{"compound": "Ga3AlN3P", "space_group": "P3m1", "system": "+1.5% biaxial strain in the (0001) plane", "method": "r2SCAN+D3(BJ)", "density of electronic states g(E) within roughly 0.2 eV on either side of the Fermi level [states/eV per atom]": 0.052}
{"compound": "Li2Fe2PAs", "space_group": "P4mm", "system": "-1.5% uniaxial strain along [001]", "method": "DFT (PBEsol)", "density of electronic states g(E) within roughly 0.2 eV on either side of the Fermi level [states/eV per atom]": 0.564}
{"compound": "LuNbO4", "space_group": "Cmmm", "method": "HSE06@PBE", "calculated direct band gap [eV]": 4.398}
{"compound": "PbSSe2TeZn3", "space_group": "Pm", "method": "DFT (PBE)", "remark": "doubtful", "directional harmonic mean hole mass ⟨1/m_h*⟩⁻¹ [mₑ]": 0.688}
{"compound": "BaCoNiO5Sr", "space_group": "Pmmm", "system": "at 4 GPa", "method": "PBE+U", "remark": "doubtful: the run may have ended in a false, metastable or unconverged electronic or spin state", "magnetic moment per atom [μB/atom]": 0.55}
{"compound": "delta′-Al3Li", "system": "+1.5% uniaxial strain along [111]", "method": "DFT (LDA)", "V/N [Å³ per atom]": 15.8}
{"compound": "Ba2SnTiSe6", "space_group": "Pmm2", "method": "DFT (r2SCAN)", "density of electronic states g(E) within roughly 0.2 eV on either side of the Fermi level [states/eV per atom]": 0.283}
{"compound": "indium gallium aluminum phosphide In2GaAl2P5", "space_group": "Cm", "system": "-2% biaxial strain in the (001) plane", "method": "DFT (PBE)", "longest Al–neighbour distance in the first coordination sphere [Å]": 2.395, "(001) out-of-plane strain [%]": 1.607}
{"compound": "BiGaGeS4", "space_group": "R3m", "method": "rev-vdW-DF2", "formation enthalpy [eV atom⁻¹]": -0.45}
{"compound": "hafnium zirconium titanium nitride HfZr2TiN4", "space_group": "Pmm2", "method": "PW91", "density of electronic states g(E) within roughly 0.2 eV on either side of the Fermi level [states/eV per atom]": 0.375}
{"compound": "platinum selenide PtSe2", "system": "ultrathin sheet", "method": "DFT (r2SCAN)", "electron affinity χ [eV]": 4.38}
{"compound": "B20 CoGe", "system": "at 10 GPa", "method": "DFT (PBE)", "remark": "without LO-TO splitting", "highest-frequency Γ mode without LO–TO splitting [cm⁻¹]": 310}
{"compound": "C3NZr4", "space_group": "Pm-3m", "system": "on the lattice of Ti4C3N", "method": "DFT (PBEsol)", "bulk elastic modulus [GPa]": 602}
{"compound": "GeN4Si2", "space_group": "Imma", "system": "+1.6% biaxial strain in the (001) plane", "method": "GFN1-xTB (tight binding)", "lowest optical phonon frequency at Γ (imaginary shown as negative) [cm⁻¹]": 91.11}
{"compound": "yttrium oxide Y2O3", "space_group": "Pbcn", "system": "on the lattice of In2O3", "method": "DFT (PBEsol)", "calculated direct band gap [eV]": 4.346, "measured": "unstrained Y2O3 (Ia-3): band gap 5.6 eV (approximate)"}
{"compound": "zirconium platinum sulfide ZrPtS4", "space_group": "P2/m", "method": "DFT (LDA)", "remark": "doubtful: it includes the strain energy of another functional's geometry", "formation enthalpy [eV atom⁻¹]": -1.11}
{"compound": "paraelectric SbSI", "space_group": "Pnma", "method": "DFT (LDA)", "conduction-band effective mass [mₑ]": 0.29}
{"compound": "epsilon-Bi2O3", "space_group": "Pccn", "system": "+0.5% biaxial strain in the (100) plane", "method": "DFT (PBEsol)", "E_strain [meV atom⁻¹]": 0.159, "average in-plane stress (σ_xx + σ_yy)/2 (tensile > 0) [GPa]": 0.453}
{"compound": "tungsten molybdenum nitride W3Mo5N8", "space_group": "Pmm2", "system": "Pmm2 order with 31% unlike pairs", "method": "AM05", "remark": "doubtful: it includes the strain energy of another functional's geometry", "formation enthalpy [eV atom⁻¹]": -0.68}
{"compound": "O4SiSn", "space_group": "F-43m", "method": "DFT (LDA)", "conduction-band effective mass [mₑ]": 0.51}
{"compound": "calcium lead titanium oxide CaPbTi2O6", "space_group": "Pmm2", "method": "DFT (PBEsol)", "remark": "doubtful", "conduction-band effective mass [mₑ]": 0.81}
{"compound": "Si2GeSb4", "space_group": "P21/m", "method": "DFT (r2SCAN)", "formation enthalpy [eV atom⁻¹]": 0.38}
{"compound": "GeS2Se2Sn", "system": "ultrathin sheet, -1.2% biaxial strain in its plane", "method": "DFT (PBEsol)", "remark": "without LO-TO splitting", "highest-frequency Γ mode without LO–TO splitting [cm⁻¹]": 354}
{"compound": "sodium lithium manganese oxide NaLiMn3O6", "space_group": "C2", "method": "DFT (PBEsol)", "remark": "without LO-TO splitting", "highest-frequency Γ mode without LO–TO splitting [cm⁻¹]": 594}
{"compound": "strontium iron titanium oxide SrFe2TiO6", "space_group": "R32", "method": "AM05", "remark": "not the ground state", "V/N [Å³ per atom]": 10.5}
{"compound": "Ag2Na2Cl3Br", "space_group": "Pmm2", "method": "PBE0@PBE", "calculated bandgap [eV]": 4.42}
{"compound": "barium iron tantalum oxide Ba2FeTaO6", "space_group": "P4/mmm", "system": "+3% biaxial strain in the (001) plane", "method": "DFT (PBEsol)", "remark": "not the ground state", "magnetic moment per atom [μB/atom]": 0.44}
{"compound": "molybdenum zirconium tantalum selenide MoZrTaSe6", "system": "ultrathin sheet", "method": "WC", "E_vac − E_F [eV]": 5.14}
{"compound": "SnGe", "space_group": "Imm2", "method": "DFT (PBE)", "calculated bandgap [eV]": 0.00}
{"compound": "strontium calcium tin oxide SrCaSn2O6", "space_group": "Fm-3m", "method": "PBE+D3", "directional harmonic mean hole mass ⟨1/m_h*⟩⁻¹ [mₑ]": 1.054}
{"compound": "copper tin antimonide Cu6SnSb", "space_group": "Pmm2", "method": "PBE+D3", "calculated bandgap [eV]": 0.00}
{"compound": "C4Si3Sn", "space_group": "Amm2", "system": "+1.6% uniaxial strain along [100], other dimensions held", "method": "DFT (PBE)", "directional harmonic mean hole mass ⟨1/m_h*⟩⁻¹ [mₑ]": 0.454}